Computed values

| Formula | Space group | System | expt. | Theory | Result |
|---|---|---|---|---|---|
| ZrTi2Fe | Cmcm | - | - | r2SCAN | net spin moment 0.00 μB per atom |
| Cu2Co3O5 | P3m1 | - | - | r2SCAN | K0 185 GPa |
| CrMoO3 | R-3 | - | - | HSE06 | largest atomic magnetic moment 2.39 Bohr magnetons; saturation magnetization 0.00 T |
| MnSc2HfSe6 | P-31c | - | - | r²SCAN+rVV10 | enthalpy of formation -1.63 eV per atom |
| SrMgIn2O5 | Cmcm | - | - | r2SCAN | cell volume per atom 12.6 A^3/atom |
| CoSiTe4 | P1 | - | - | r²SCAN+rVV10 | cell volume per atom 26.5 A^3/atom |
| Mn2MoGe | I4/mmm | - | - | r2SCAN | enthalpy of formation -0.04 eV per atom |
| (NH4)3Cu4F11 | C2 | - | - | r²SCAN+U | net spin moment 0.00 μB per atom |
| MoF4 | I4/mmm | - | - | r²SCAN+U+rVV10 | mass per unit volume 4.56 g cm⁻³ |
| La3As4 | P-1 | - | - | r²SCAN+rVV10 | cell volume per atom 28.2 A^3/atom |
| Ba4Zn3Fe2Si3O16 | P2_1 | - | - | r2SCAN | G 35 GPa; Young's modulus 92 GPa |
| VMoS4F | P1 | - | - | r²SCAN+rVV10 | enthalpy of formation -1.29 eV per atom |
| Mg2(CH2O2N)(BO3) | Ama2 | - | - | r²SCAN+rVV10 | K0 45 GPa |
| CoSbF6 | R-3 | - | - | r²SCAN+U+rVV10 | cell volume per atom 13.4 A^3/atom |
| CdTe | P42/mnm | - | - | HSE06+D3 | net spin moment 0.00 μB per atom |
| Mg3Be4As4Se | R-3m | - | - | AFQMC on cohesion (with the RPA's size correction) | AFQMC cohesive energy 3.40 eV per atom; correlation share of E_coh 39 % |
| PdGeS3 | Pbam | - | PdGeS3 (monoclinic): density = 4.298 g/cm³ (X-ray density) | rev-vdW-DF2 | mass per unit volume 4.15 g cm⁻³; E_hull (compound itself excluded from the hull) 7 meV/atom |
| Be3P2 | P-3m1 | - | - | r2SCAN | net spin moment 0.00 μB per atom |
| MnVO4 | Cm | - | - | r²SCAN+U | largest atomic magnetic moment 3.37 Bohr magnetons; saturation magnetization 0.00 T; energy gain of the FM state over the most stable alternative spin configuration -1.1 meV per magnetic atom |
| Y2CoSe2F4 | P-1 | - | - | r²SCAN+rVV10 | largest atomic magnetic moment 1.85 Bohr magnetons; saturation magnetization 0.00 T; magnitude of the spin polarization at the Fermi level 0.00 % |
| YAsO4 | Cmcm | - | - | r2SCAN | ε_elec from r2SCAN 3.11 |
| Mn6Cu3Ga | P4/nmm | - | - | r2SCAN | cell volume per atom 13.5 A^3/atom |
| LaInTe2 | I4_1/amd | - | - | G₀W₀@r²SCAN (with r²SCAN's spin-orbit coupling added) | computed direct bandgap Eg,dir (G0W0 with SOC) 1.38 eV; computed ΔEg (direct minus fundamental, SOC-corrected G0W0) 0.79 eV |
| Ru2OBr2Cl4 | C2/m | (4 0 -1)-oriented surface | - | r²SCAN+rVV10 | surface energy per unit area 0.16 J m⁻² |